First-principles data

DFT (r2SCAN) run on Hf3ZrN (hafnium zirconium nitride) (Immm) finished: resistivity times mean free path along worst axis = 14.9 ×10⁻¹⁶ Ω m²